Computed values

Q: What does PBEsol+DMFT at 1200 K, paramagnetic give for yttrium technetium oxide (Y2TcO4) [Cmce] (double counting: following, kelvin: 1200)?
A: The energy gap from paramagnetic DMFT is 0.0 eV, the maximum persistent local magnetic moment along one axis in the paramagnetic state (DMFT) is 2.6 Bohr magnetons and the largest equal-time local moment along one axis in DMFT is 2.85 Bohr magnetons.

Task: estimate the r²SCAN result for barium lead iron oxide (BaPbFe2O5) [C2].
Answer: energy of the lowest non-altermagnetic order relative to the lowest altermagnetic order 2.8 meV per magnetic atom, mean altermagnetic band splitting 0.050 eV and maximum altermagnetic splitting ΔE_max 0.28 eV

Task: estimate the r2SCAN+rVV10 result for cesium indium iodide (CsInI3) [R-3].
Answer: ρ 4.67 g/cc and energy of cohesion 2.64 eV atom⁻¹

Q: What does an optimally tuned hybrid (PBE-based) give for CaF2·6H2O [R-3]?
A: The calculated energy difference ΔE_g between the smallest direct and fundamental band gaps using the optimally tuned (OT) hybrid is 0.02 eV, the short-range HFX fraction α_SR (tuned) is 41.8 % and the spread of the Wannier function used for tuning is 1.63 Å².

Task: estimate the r²SCAN result for hafnium iron silicide (Hf3Fe2Si3) [Cmcm].
Answer: ρ 9.81 g/cc and electronic DOS g(E_F) 0.32 per eV per atom

Task: estimate the r2SCAN+rVV10 result for FeCrO2(OH)2 [Pm].
Answer: compression modulus 161 GPa

Q: What does r2SCAN+rVV10 give for thallium indium bromide (Tl2InBr3) [Cmcm]?
A: The net spin moment is 0.00 μB per atom.

Q: What does r2SCAN+U+rVV10 give for α-Cr2O3?
A: The maximum on-site magnetic moment is 2.38 Bohr magnetons, the magnetisation μ_0M is 0.00 T and the energy change from FM to the most stable non-FM ordering is -49 meV per magnetic atom.
In the lab, Cr2O3 (R-3c) shows an ordered moment of 2.76 μB (corundum, for Cr, extrapolated to 0 K).

Q: What does r2SCAN+D4 give for silver sulfide (Ag2S) [R-3m]?
A: The net spin moment is 0.00 μB per atom.

Q: What does HSE06 give for AlAsO3 [R-3]?
A: The calculated lowest direct bandgap is 5.70 eV.

Q: What does r2SCAN+U give for CaMnSi2O6 [C2/c]?
A: The ρ is 3.54 g/cc and the signed distance to the hull of all other phases (positive above) is 0 meV per atom.
Experimentally, CaMnSi2O6 (C2/c) has a density of 3.52 g/cm³ (johannsenite).

Task: estimate the r²SCAN result for lithium lanthanum titanium oxide (LiLaTiO4) [Ama2].
Answer: calculated lowest direct bandgap 4.75 eV